Calculated properties

CaRhIr(001) [Cmcm] | r2SCAN meta-GGA | E_vac − E_F 2.50 eV
TiAuAl [I4mm] | r2SCAN meta-GGA | ΔE_f -0.46 eV per atom